When Cd2TaPd9 (No. 123) is calculated with DFT-HSE06, the calculated band-gap energy is 0.0 eV.
We ran DFT-r2SCAN on Al3B4N6As (No. 160) and found that its cell parameter a is 2.927 Å and its unit-cell parameter c is 50.73 Å.
When chalcopyrite CuGaTe2 is calculated with mBJ, the calculated band-gap energy is 1.1 eV. Experimentally, it has a band gap of 1.23 eV (chalcopyrite).
When a Ti3Pt3Ge2Si(100) slab (No. 44) (6.2 Å thick film) is calculated with DFT-PBEsol, the work function Φ is 4.3 eV.